DFT results

## amorphous InGaZnO4 (a-InGaZnO4), Zn atom (neighbours O at 1.88, 1.95 and 2.01 Å; nearest metal In at 2.99 Å; 1.8 Å from the defect) at an O vacancy (charge +1; the missing O was bonded to 3 In and 1 Zn; nearest metals Zn at 1.8 Å, In at 2.0 Å, In at 2.3 Å, In at 2.5 Å and Ga at 3.6 Å)
LAK on r2SCAN geometries results
remark: a learned potential made the glass; this form is never the stable one in HSE06
atomic s spin population ρs in the PAW sphere: 0.034 electrons
p component of the local spin magnetization in the PAW sphere: 0.038 electrons
l = 2 spin population in the atom's PAW augmentation sphere: 0.006 electrons

## pair of neutral Sc and Pd atoms in vacuum, unrestricted formalism, lowest electronic state obtained
scalar-relativistic r2SCAN results
number of unpaired electrons (nα − nβ) at r = 1.2 Å: 1
number of unpaired electrons (nα − nβ) at r = 1.3 Å: 1
number of unpaired electrons (nα − nβ) at r = 1.4 Å: 1
number of unpaired electrons (nα − nβ) at r = 1.5 Å: 1
number of unpaired electrons (nα − nβ) at r = 1.6 Å: 1
number of unpaired electrons (nα − nβ) at r = 1.8 Å: 1

## otherwise H-saturated Si(001)(2×1) containing rebonded SB steps, reaction Ga(CH3)3(g) → Ga(CH3)2* + CH3* (dissociative adsorption) at the two atoms of the upper terrace's last dimer (bare Si and bare Si), 4.73 nm² surface cell
r2SCAN+rVV10 results
remark: a bare dimer is flat rather than buckled in some state
zero-point energy correction to the adsorption energy before reaction: 0.02 eV
ΔE_ZPE of the product state, referenced to the separated reactants: 0.07 eV

## Pca2₁ HfO2 with 18.8% In on cation sites, compensated by vacancies on 4.69% of O sites, zero stress, one Hf26In6O61 SQS supercell, coherent switching, oxygen moving across the cation planes, Pbcm pathway
r2SCAN+rVV10 results
average relative displacement of anions and cations on polarization reversal: 0.788 Å
Z* of an anion averaged over its travel: -1.99 e

## Ru (space group P63/mmc), unsupported (10-10) film with a thickness of 1.41 nm, made, slab of 12 atomic layers cleaved to leave Ru 0.78 Å above the underlying plane on each face
PBEsol on rescaled r2SCAN geometries results
remark: not checked against measurements
excess energy with respect to bulk at 0 K: 0.409 eV atom⁻¹
effective surface energy γ_eff at 0 K (excess energy per nominal area): 3.44 J m⁻²

## SnO2 (P42/mnm) heavily doped with Sb to 1.1×10²¹ cm⁻³ (4.17% substitution of Sn), neutral dopants arranged periodically, fixed undoped r2SCAN cell, without spin-orbit interaction
LAK on r2SCAN geometries results
remark: the same calculation in HSE06 missed its lab check
computed Δ(EC − EV) on doping for the host-like band edges: -0.135 eV

## 180° domain wall on (100) in polar orthorhombic (Pca21) HfO2, with the tetragonal pattern reversed and the polar layers in register, strained across the polar axis by +3% along a and 0% along b
HSE06 on r2SCAN+rVV10 geometries results
remark: not checked against measurements
areal energy density of the domain wall: 402.6 mJ/m²
barrier for the whole wall to move one step with oxygen crossing the cation plane: 29.7 mJ/m²

## gaseous Zr(MeCp), name: (methylcyclopentadienyl)zirconium
ωB97X-D3(BJ) results
remark: a ground state's spin is unsure
r(Zr-C) (center to ligand): 2.408 Å

## Pca2₁ HfO2 with 3.12% Ba on cation sites, compensated by vacancies on 1.56% of O sites, (111) epitaxial film, biaxial strain of -1%, alloy modelled by one Hf31BaO63 SQS, spatially uniform switching via a tetragonal structure
r2SCAN+rVV10 results
transition-state volume per cation: 33.46 Å3
computed bandgap energy (at the transition state): 4.31 eV

## Rh (space group Fm-3m), substitutional Au on the Rh site at the maximum of the generalized stacking fault energy (GSFE) curve for 1/6[11-2] slip on the (111) plane
RPBE on r2SCAN geometries results
remark: not checked against measurements
segregation energy at the site closest to the fault plane (negative = bound): -0.162 eV

## the reaction SiH3Cl* → SiH2Cl* + H* on Si-terminated Mo5Si3(110)
rev-vdW-DF2 results
remark: this method missed its lab check; the barrier may be too low, as DFT didn't follow the whole path; it probably has a faster way to split
forward activation barrier from the adsorbed reactant: 0.01 eV
transition-state energy relative to the gas-phase reactant: -1.29 eV

## LaCp3 adsorbed on hydroxylated α-Al2O3(0001), with 15.3 bridging OH per nm², undissociated, 0.73 molecules/nm²
RPBE-D3//r2SCAN+rVV10 results
remark: not checked against measurements
binding energy to the surface (negative if bound): -1.23 eV